Compound, Space group, System, Method, DMFT mass enhancement, Coefficient of the T-linear electronic heat capacity per formula unit in DMFT [mJ/(mol K²)], Largest long-lived local moment of the paramagnet along a single axis from dynamical mean-field theory [Bohr magnetons], Maximum root-mean-square z component of the instantaneous local moment in DMFT [Bohr magnetons]
Ca3MnN3H, P63/m, "double counting: fixed, kelvin: 600", "PBEsol+DMFT at 600 K with a fixed double counting, paramagnetic", 1.9, 49.0, 1.0, 1.93